DFT results

- orthorhombic ordered Cd0.5Hg0.5S(100) (space group Pna21), film thickness 14.3 Å: DFT-PBEsol ionization potential 5.71 eV
- orthorhombic mercury zinc sulfide (HgZn2S3) (space group Fdd2), (010) surface, film thickness 5.9 Å: DFT-HSE06 ionization potential 6.44 eV
- rhombohedral zinc rhenium fluoride (ZnReF6) (space group R-3), (11-20) surface, film thickness 7.8 Å: HISS ionization potential 8.41 eV
- SrSeO3 (space group P21/m), (001) surface, 6.2 Å film: DFT-r2SCAN ionization potential 5.82 eV